Computed values

Within LDA, AlYZn<sub>2</sub> (Fm-3m) (remark: doubtful: differences from other cells or methods may come from unequal k-meshes, smearings or other settings) is found to have a shear modulus (Hill average) of 21.16 GPa, a Young's modulus (Hill average) of 58.71 GPa, an elastic constant C11 of 118.3 GPa, an elastic constant C12 of 70.86 GPa and an elastic constant C44 of 19.60 GPa.
Sc<sub>3</sub>BN<sub>4</sub> (P-6m2) was studied in HSE06, where its calculated smallest direct gap equals 1.402 eV.
InGa<sub>2</sub>Al<sub>4</sub>N<sub>7</sub> (R3m) was studied in PBEsol, where its hole mass (harmonic mean over directions) equals 0.728 m_e.
TiNi<sub>6</sub>P (P4/mmm) was studied in r2SCAN, where its formation energy equals -0.35 eV per atom.
InGaMgSe<sub>4</sub> (R3m) was studied in PBEsol, where its elastic constant C44 equals 12.11 GPa, its Poisson's ratio (Hill average) equals 0.340, its longitudinal speed of sound in a polycrystal equals 3.657 km/s, its transverse speed of sound in a polycrystal equals 1.802 km/s and its elastic Debye temperature equals 205.3 K.
Within MACE-MPA-0 (machine-learned potential), Rb2K2AgAuP2 (Pm) (-1.5% biaxial strain in the (010) plane) is found to have a volume of 29.8 Å³ per atom.
A nanosheet of TaSSe (+3% uniaxial strain along the shortest lattice vector) was studied in LDA (remark: without LO-TO splitting), where its highest zone-center phonon frequency equals 359 cm⁻¹.
Within vdW-DF3-opt1, Na5CuN2 (I4/mmm) is found to have a density of states within about 0.2 eV of the Fermi level of 0.411 states/eV per atom.